- ordered Sc$_{0.5}$Ga$_{0.5}$N in Pna2$_{1}$, #33: PBEsol-1/2 bandgap calculated with the PBEsol-1/2 method 4.82 eV